{"compound": "gaseous Se(NHMe)2", "system": "name: bis(methylamido)selenium", "method": "ωB97M-V//ωB97X-D3(BJ)", "remark": "not checked against measurements", "ionisation energy (vertical) [eV]": 8.52, "adiabatic ionization potential [eV]": 7.62}
{"compound": "gaseous SiCl2(NMe3)", "system": "name: dichloro(trimethylamine)silicon", "method": "CCSD(T)//ωB97X-D3(BJ)", "remark": "not checked against measurements", "ionisation energy (vertical) [eV]": 8.17, "adiabatic ionization potential [eV]": 7.33, "adiabatic EA with the anion optimized to a complex of weakly interacting fragments [eV]": 0.17, "vertical photodetachment energy of the anion (loosely associated fragments) [eV]": 3.03}